Simulation summary

r2SCAN+rVV10 predicts that FE Hf₀.₅Zr₀.₅O₂(111) (Pca2_1) between (111)-oriented rhodium plates with no voltage across them (6 cation planes thick, ordered alloy, fcc Rh strained to fit the film, abrupt single-domain model, polarization counted from cubic fluorite, with 1/2 O added for each outermost cation at its top interface, polarized away from the top interface, at the interface that the polarization points toward) (remark: not checked against measurements) has an areal density of contacts from the film's Hf to the electrode's Rh of 13.3 per nm², a shortest length of contacts from the film's Hf to the electrode's Rh of 2.92 Å and a mean length of contacts from the film's Hf to the electrode's Rh of 3.27 Å.